## Sb2TeSe2 (space group R3m), temperature: 600, bands: hse06
Boltzmann transport at a constant relaxation time (r²SCAN's bands fitted to HSE06's, with spin-orbit coupling) results
Seebeck coefficient α (no doping, 600 K): 23 μV/K